Calculated properties

LAK on r2SCAN geometries gives an O atom (bonded to 2 In, 1 Ga and 1 Zn; 2.45 Å from the defect) at an O vacancy (charge +2; the missing O was bonded to 2 In and 2 Ga; nearest metals Ga at 2.0 Å, Ga at 2.3 Å, In at 2.5 Å, In at 2.5 Å and Ga at 3.0 Å) in amorphous InGaZnO4 generated with a cooling rate of 3 K/ps (remark: such values missed their lab check; a learned potential made the glass) a nuclear quadrupole coupling constant C_Q of ¹⁷O of 2.20 MHz.